Computed values

Q: What does r²SCAN give for Ru on Si's site in NbSi2 (P6222)?
A: The Ru Bader charge is -0.74 e, the atomic magnetic moment of ruthenium is 0 μB, the trace of the relaxation volume tensor is 3.6 Å³, the d_min(Ru-Si) is 2.53 Å and the d_min(Ru-Nb) is 2.67 Å.

Q: What does r²SCAN give for an extra Ru atom in amorphous TiSi2O6 (charge 0, mean over cells' lowest sites) (remark: a learned potential made the glass)?
A: The q_Bader(Ru) is 0.58 e and the N↑ − N↓ is 1 μB.

Q: What does r2SCAN on r2SCAN+rVV10 geometries give for a Ru atom (bonded to 4 O) of intact adsorbed RuO4 on Pd(111) (clean surface) (coverage 0.95 per nm²)?
A: The ground-state q_Bader(Ru) is 1.95 e, the Ru Bader charge (core-hole state, incl. hole charge) is 1.45 e and the core-hole-induced increase in the adsorbate's Bader electron count (overestimates CT) is 1.14.

Task: estimate the r²SCAN result for cleavage fracture on a (111) plane decorated with Ru_Ir substitutional defects in Ir (iridium) (Fm-3m, cubic) (3.91 Ru per nm² or 1 per 4 primitive cells of the plane, neutral cell, cut between atomic planes 2.22 Å apart, with Ru in the crystal before cleaving) (remark: may be of another magnetic state).
Answer: Ru Bader charge 0.36 e, d_min(Ru-Ir) 2.707 Å and sheet-normal dilatation 0.02 Å

Q: What does r²SCAN give for a Ru atom (bonded to 1 Si at 2.50 Å and 11 Ru at 2.61 to 2.76 Å; bonded to the added Si; 2.1 Å into the electrode from the electrode's outer plane) at Si on Ru's site (in the electrode's outer plane) in a stack of amorphous SiO2 between Ru(0001) electrodes with 1.1 more O per nm² (remark: one small model of the interface)?
A: The q_Bader(Ru) in the ground state is -0.04 e.

Q: What does r²SCAN give for interstitial Ru in amorphous Ge2As3Se5 (charge +1, mean over cells' lowest sites) (remark: a learned potential made the glass; the guest binds to a flaw of the glass in some cells)?
A: The q_Bader(Ru) is 0.17 e and the N↑ − N↓ is 1 μB.